Benchmark for LiPd2Tl (I4/mmm)

### Lattice constant c
| source | value | notes |
|---|---|---|
| DFT (PBE) | 7.552 Å | calculated |
| experiment | 7.318 Å | ternary variant of Al3Ti type |

### Lattice constant a
| source | value | notes |
|---|---|---|
| DFT (PBE) | 4.183 Å | calculated |
| experiment | 4.137 Å | ternary variant of Al3Ti type |